Computed values

* Bi6PbTe10 (R-3m): r2SCAN+rVV10 surface tellurium vacancy formation energy 1.68 eV
* rhombohedral Bi2Te3 (R-3m): r2SCAN+D4 surface tellurium vacancy formation energy 1.65 eV
* Sb4SiTe7 (P-3m1): r2SCAN+D4 surface tellurium vacancy formation energy 0.50 eV
* BiYTe3 (P2_1/m), element: Te: r2SCAN+D4 surface tellurium vacancy formation energy 2.17 eV